{"formula": "MgMnV(PO4)2F2", "sg": "P-1, No. 2", "xc": "r²SCAN+U", "single-axis rms displacement u_rms (Mg, 0 K) [Å]": 0.051, "single-axis rms displacement u_rms (Mn, 0 K) [Å]": 0.046, "single-axis rms displacement u_rms (V, 0 K) [Å]": 0.038, "single-axis rms displacement u_rms (P, 0 K) [Å]": 0.039, "single-axis rms displacement u_rms (O, 0 K) [Å]": 0.059, "single-axis rms displacement u_rms (F, 0 K) [Å]": 0.059}
{"formula": "RaZnAsF", "sg": "P4/nmm, No. 129", "xc": "r²SCAN", "single-axis rms displacement u_rms (Ra, 0 K) [Å]": 0.034, "single-axis rms displacement u_rms (Zn, 0 K) [Å]": 0.050, "single-axis rms displacement u_rms (As, 0 K) [Å]": 0.044, "single-axis rms displacement u_rms (F, 0 K) [Å]": 0.066}
{"formula": "PbFCl-type BaIF", "xc": "r²SCAN+rVV10", "single-axis rms displacement u_rms (Ba, 0 K) [Å]": 0.040, "single-axis rms displacement u_rms (I, 0 K) [Å]": 0.044, "single-axis rms displacement u_rms (F, 0 K) [Å]": 0.068}
{"formula": "Ba2CuF6", "sg": "Cmce, No. 64", "xc": "r²SCAN", "single-axis rms displacement u_rms (Ba, 0 K) [Å]": 0.039, "single-axis rms displacement u_rms (Cu, 0 K) [Å]": 0.043, "single-axis rms displacement u_rms (F, 0 K) [Å]": 0.070}
{"formula": "BaY2S4", "sg": "Cmcm, No. 63", "xc": "r²SCAN+rVV10", "single-axis rms displacement u_rms (Ba, 0 K) [Å]": 0.040, "single-axis rms displacement u_rms (Y, 0 K) [Å]": 0.040, "single-axis rms displacement u_rms (S, 0 K) [Å]": 0.053}
{"formula": "CoPt3", "sg": "Pm-3m", "xc": "r²SCAN", "single-axis rms displacement u_rms (Co, 0 K) [Å]": 0.042, "single-axis rms displacement u_rms (Pt, 0 K) [Å]": 0.028}
{"formula": "Ba4CaTe5", "sg": "R-3m, No. 166", "xc": "r²SCAN+rVV10", "single-axis rms displacement u_rms (Ba, 0 K) [Å]": 0.041, "single-axis rms displacement u_rms (Ca, 0 K) [Å]": 0.058, "single-axis rms displacement u_rms (Te, 0 K) [Å]": 0.042}
{"formula": "GdTe", "sg": "Fm-3m, No. 225", "xc": "r²SCAN+rVV10", "single-axis rms displacement u_rms (Gd, 0 K) [Å]": 0.040, "single-axis rms displacement u_rms (Te, 0 K) [Å]": 0.038}
{"formula": "Cu2NiO4", "sg": "C2/c", "xc": "r²SCAN+U", "single-axis rms displacement u_rms (Cu, 0 K) [Å]": 0.036, "single-axis rms displacement u_rms (Ni, 0 K) [Å]": 0.043, "single-axis rms displacement u_rms (O, 0 K) [Å]": 0.053}
{"formula": "Nb5Ge3B", "sg": "P63/mcm", "xc": "r²SCAN", "single-axis rms displacement u_rms (Nb, 0 K) [Å]": 0.033, "single-axis rms displacement u_rms (Ge, 0 K) [Å]": 0.036, "single-axis rms displacement u_rms (B, 0 K) [Å]": 0.057}
{"formula": "BaZn2(AsO4)2", "sg": "R-3, No. 148", "xc": "r²SCAN", "single-axis rms displacement u_rms (Ba, 0 K) [Å]": 0.042, "single-axis rms displacement u_rms (Zn, 0 K) [Å]": 0.043, "single-axis rms displacement u_rms (As, 0 K) [Å]": 0.035, "single-axis rms displacement u_rms (O, 0 K) [Å]": 0.059}
{"formula": "Na2Cu2TeO6", "sg": "C2/m, No. 12", "xc": "r²SCAN", "single-axis rms displacement u_rms (Na, 0 K) [Å]": 0.062, "single-axis rms displacement u_rms (Cu, 0 K) [Å]": 0.042, "single-axis rms displacement u_rms (Te, 0 K) [Å]": 0.029, "single-axis rms displacement u_rms (O, 0 K) [Å]": 0.055}
{"formula": "BaGaF5", "sg": "P212121", "xc": "r²SCAN", "single-axis rms displacement u_rms (Ba, 0 K) [Å]": 0.039, "single-axis rms displacement u_rms (Ga, 0 K) [Å]": 0.039, "single-axis rms displacement u_rms (F, 0 K) [Å]": 0.065}
{"formula": "Dy2Pd2Cd", "sg": "P4/mbm", "xc": "r²SCAN", "single-axis rms displacement u_rms (Dy, 0 K) [Å]": 0.037, "single-axis rms displacement u_rms (Pd, 0 K) [Å]": 0.043, "single-axis rms displacement u_rms (Cd, 0 K) [Å]": 0.045}
{"formula": "V3OF5", "sg": "C2/m", "xc": "r²SCAN+U", "single-axis rms displacement u_rms (V, 0 K) [Å]": 0.040, "single-axis rms displacement u_rms (O, 0 K) [Å]": 0.057, "single-axis rms displacement u_rms (F, 0 K) [Å]": 0.061}
{"formula": "LuNiAl2", "sg": "Cmcm, No. 63", "xc": "r²SCAN", "single-axis rms displacement u_rms (Lu, 0 K) [Å]": 0.033, "single-axis rms displacement u_rms (Ni, 0 K) [Å]": 0.041, "single-axis rms displacement u_rms (Al, 0 K) [Å]": 0.050}
{"formula": "HoPO4", "sg": "I4_1/amd, No. 141", "xc": "r²SCAN", "single-axis rms displacement u_rms (Ho, 0 K) [Å]": 0.029, "single-axis rms displacement u_rms (P, 0 K) [Å]": 0.037, "single-axis rms displacement u_rms (O, 0 K) [Å]": 0.055}
{"formula": "Ca2MgNpN4", "sg": "I4/mmm", "xc": "r²SCAN", "single-axis rms displacement u_rms (Ca, 0 K) [Å]": 0.042, "single-axis rms displacement u_rms (Mg, 0 K) [Å]": 0.063, "single-axis rms displacement u_rms (Np, 0 K) [Å]": 0.025, "single-axis rms displacement u_rms (N, 0 K) [Å]": 0.058}
{"formula": "Sr2ZnUO6", "sg": "P2_1/c, No. 14", "xc": "r²SCAN", "single-axis rms displacement u_rms (Sr, 0 K) [Å]": 0.042, "single-axis rms displacement u_rms (Zn, 0 K) [Å]": 0.042, "single-axis rms displacement u_rms (U, 0 K) [Å]": 0.026, "single-axis rms displacement u_rms (O, 0 K) [Å]": 0.062}
{"formula": "Ca3MgSn2", "sg": "Ibam, No. 72", "xc": "r²SCAN", "single-axis rms displacement u_rms (Ca, 0 K) [Å]": 0.058, "single-axis rms displacement u_rms (Mg, 0 K) [Å]": 0.064, "single-axis rms displacement u_rms (Sn, 0 K) [Å]": 0.042}
{"formula": "CuGa5Te8", "sg": "P-42m, No. 111", "xc": "r²SCAN+rVV10", "single-axis rms displacement u_rms (Cu, 0 K) [Å]": 0.053, "single-axis rms displacement u_rms (Ga, 0 K) [Å]": 0.046, "single-axis rms displacement u_rms (Te, 0 K) [Å]": 0.040}
{"formula": "Ga7AlAs8", "sg": "F-43m, No. 216", "xc": "r²SCAN", "single-axis rms displacement u_rms (Ga, 0 K) [Å]": 0.043, "single-axis rms displacement u_rms (Al, 0 K) [Å]": 0.051, "single-axis rms displacement u_rms (As, 0 K) [Å]": 0.040}
{"formula": "Ba3MgGe2", "sg": "Ibam", "xc": "r²SCAN", "single-axis rms displacement u_rms (Ba, 0 K) [Å]": 0.045, "single-axis rms displacement u_rms (Mg, 0 K) [Å]": 0.064, "single-axis rms displacement u_rms (Ge, 0 K) [Å]": 0.049}
{"formula": "VOBr", "sg": "Pmmn, No. 59", "xc": "r²SCAN+U+rVV10", "single-axis rms displacement u_rms (V, 0 K) [Å]": 0.040, "single-axis rms displacement u_rms (O, 0 K) [Å]": 0.053, "single-axis rms displacement u_rms (Br, 0 K) [Å]": 0.048}
{"formula": "LiErP4O12", "sg": "C2/c, No. 15", "xc": "r²SCAN", "single-axis rms displacement u_rms (Li, 0 K) [Å]": 0.084, "single-axis rms displacement u_rms (Er, 0 K) [Å]": 0.032, "single-axis rms displacement u_rms (P, 0 K) [Å]": 0.041, "single-axis rms displacement u_rms (O, 0 K) [Å]": 0.059}
{"formula": "Ba2S3", "sg": "I4_1md, No. 109", "xc": "r²SCAN+rVV10", "single-axis rms displacement u_rms (Ba, 0 K) [Å]": 0.042, "single-axis rms displacement u_rms (S, 0 K) [Å]": 0.060}
{"formula": "Zn2GaV3O8", "sg": "R-3, No. 148", "xc": "r²SCAN+U", "single-axis rms displacement u_rms (Zn, 0 K) [Å]": 0.040, "single-axis rms displacement u_rms (Ga, 0 K) [Å]": 0.036, "single-axis rms displacement u_rms (V, 0 K) [Å]": 0.037, "single-axis rms displacement u_rms (O, 0 K) [Å]": 0.051}
{"formula": "KIn3Cr2O8(OH)6", "sg": "R-3m, No. 166", "xc": "r²SCAN", "single-axis rms displacement u_rms (K, 0 K) [Å]": 0.068, "single-axis rms displacement u_rms (In, 0 K) [Å]": 0.037, "single-axis rms displacement u_rms (Cr, 0 K) [Å]": 0.043, "single-axis rms displacement u_rms (O, 0 K) [Å]": 0.066, "single-axis rms displacement u_rms (H, 0 K) [Å]": 0.140}
{"formula": "Sr5Ta4O15", "sg": "P-3c1, No. 165", "xc": "r²SCAN", "single-axis rms displacement u_rms (Sr, 0 K) [Å]": 0.041, "single-axis rms displacement u_rms (Ta, 0 K) [Å]": 0.026, "single-axis rms displacement u_rms (O, 0 K) [Å]": 0.058}
{"formula": "K4BaV2S8", "sg": "Ibam, No. 72", "xc": "r²SCAN+rVV10", "single-axis rms displacement u_rms (K, 0 K) [Å]": 0.070, "single-axis rms displacement u_rms (Ba, 0 K) [Å]": 0.041, "single-axis rms displacement u_rms (V, 0 K) [Å]": 0.045, "single-axis rms displacement u_rms (S, 0 K) [Å]": 0.063}
{"formula": "Sc2TiVO6", "sg": "R3, No. 146", "xc": "r²SCAN+U", "single-axis rms displacement u_rms (Sc, 0 K) [Å]": 0.041, "single-axis rms displacement u_rms (Ti, 0 K) [Å]": 0.038, "single-axis rms displacement u_rms (V, 0 K) [Å]": 0.038, "single-axis rms displacement u_rms (O, 0 K) [Å]": 0.053}
{"formula": "SrLaAsTe", "sg": "R3m", "xc": "r²SCAN+rVV10", "single-axis rms displacement u_rms (Sr, 0 K) [Å]": 0.044, "single-axis rms displacement u_rms (La, 0 K) [Å]": 0.037, "single-axis rms displacement u_rms (As, 0 K) [Å]": 0.043, "single-axis rms displacement u_rms (Te, 0 K) [Å]": 0.039}